With DFT-r2SCAN, we obtain for the 11 O atoms (those within 4 Å of the defect) at an O vacancy (charge +2; the missing O was bonded to 1 In, 1 Ga and 1 Zn; nearest metals Zn at 1.7 Å, In at 2.1 Å, Ga at 2.9 Å, Zn at 3.2 Å and Zn at 3.5 Å) in melt-quenched amorphous InGaZnO$_{4}$ (quench rate 270 K/ps) (remark: not checked against measurements; a learned potential made the glass; includes a lasting rearrangement of the glass; without the cell's charged background, about 0.2 eV higher per unit of positive charge) a mean initial-state O 1s binding-energy shift (relative to the same atoms without the defect) of 0.49 eV.

Calculations on the 11 O atoms (those within 4 Å of the defect) at an O vacancy holding one H (charge +1; as H on metal; the missing O was bonded to 2 Ga and 1 Zn; nearest metals Ga at 1.8 Å, Ga at 2.1 Å, Ga at 3.2 Å, Zn at 3.4 Å and Zn at 3.4 Å) in amorphous multicomponent oxide with In, Ga and Zn cations in a mole ratio of 1:1:2 with DFT-r2SCAN (remark: not checked against measurements; a learned potential made the glass; includes a lasting rearrangement of the glass; without the cell's charged background, about 0.2 eV higher per unit of positive charge) yield a mean initial-state O 1s binding-energy shift (relative to the same atoms without the defect) of 0.15 eV.